DFT results

At the r2SCAN+rVV10 level, an N atom (in C7H11NZr; bonded to 2 C and Zr, and to Hf of the surface) of the adsorbed product of the step O-H* + O-Zr(C5H5)(NMe2)2* → (O)2Zr(C5H5)(NMe2)* + HNMe2 (earlier: ZrCp(NMe2)3 binds at O-H and loses NMe2 as HNMe2) on hydroxylated monoclinic HfO2(-111), with 2.3 terminal OH and 2.3 bridging OH per nm² (coverage 0.76 per nm²) (remark: the product may have lower forms) shows a shortest N–C bond length of 1.46 angstrom, a distance from N to its farthest bonded C neighbor of 1.47 angstrom, an interatomic distance between bonded N and Zr atoms of 2.29 angstrom, a N–Hf bond length to the surface of 2.32 angstrom and a z − z(top heavy atom of the adsorbate-free surface) of 0.7 angstrom.
According to r2SCAN+rVV10, an N atom (in C8H23N2Si; bonded to 2 C and Si, and to Ga of the surface) of reacted SiH2(NEt2)2 (turned into C8H23N2Si (with H from the slab, on Ga and O)) on amorphous InGaZnO₄ with a surface OH density of 6.9 nm⁻² (surface coverage 0.43 nm⁻²) (remark: one small patch, and a learned potential made the glass; the surface is metastable, as it has a lower form; other products may be lower) has a shortest N–C bond length of 1.49 angstrom, a distance from N to its farthest bonded C neighbor of 1.50 angstrom, an interatomic distance between bonded N and Si atoms of 2.01 angstrom, a N–Ga bond length to the surface of 1.98 angstrom and a z − z(top heavy atom of the adsorbate-free surface) of 0.8 angstrom.